When Ag3 Na1 S4 Ti1 (P-43m) is calculated with LDA, the calculated band-gap energy is 1.24 eV.
When F1 I2 Y1 (P6₃/mmc) (biaxially strained by -1.5% in the (11-20) plane) is calculated with vdW-DF (remark: without LO-TO splitting), the highest phonon wavenumber at q = 0 (without LO–TO splitting) is 281 1/cm.
We ran r2SCAN on H1 K1 Rb2 Te1 (P4/mmm) and found that its length of lattice vector a is 5.565 angstrom, its cell length c is 5.450 angstrom, its ρ is 3.331 g cm⁻³, its average nearest-neighbor distance is 2.982 angstrom and its average distance between K and its 2 nearest neighbours is 2.725 angstrom.
We ran revTPSS on Co1 Fe2 Sn1 (F-43m) and found that its mean density of states in a window of roughly ±0.2 eV centred on EF is 0.682 states/eV per atom, its avg. Fermi velocity vF is 3.327 10⁵ m/s, its spin polarisation in the vicinity of the Fermi level is -25.88 % and its maximum spin magnetic moment on a single atom is 2.697 μ_B.
We ran HSE12s on B1 In1 Sb2 (P-4m2) (uniaxial strain ε = +2% along [100]) and found that its calculated band-gap energy is 0.00 eV.
When Co1 P1 Se1 (Pmn2₁) is calculated with HSE06, the formation energy per atom is -0.48 eV per atom.
When ordered ZrVSi₀.₂₅Ge₀.₇₅ (I4mm) is calculated with PBEsol, the mean density of states in a window of roughly ±0.4 eV centred on EF is 0.530 states/eV per atom, the Hill shear modulus is 72.73 GPa, the VRH-averaged elastic modulus E is 189.9 GPa, the C11 is 346.4 GPa, the C12 is 43.27 GPa and the C13 is 91.15 GPa.
When cubic antiperovskite Li₃SeF is calculated with PBEsol, the lowest optical phonon frequency at Γ (imaginary shown as negative) is 167.7 1/cm.